Calculations on cubic BAs (+1.5% biaxial strain in the (001) plane) with PBE+D3(BJ) yield a hole mass (harmonic mean over directions) of 0.225 m_e, an energy relative to the unstrained cell of 5.708 meV/atom and a mean in-plane stress, positive in tension of 4.367 GPa.
With r2SCAN meta-GGA, we obtain for B2AsSb [R3m] (+3% uniaxial strain along [0001]) a hole mass (harmonic mean over directions) of 0.217 m_e, an energy relative to the unstrained cell of 12.11 meV/atom and a uniaxial stress, positive in tension of 7.995 GPa.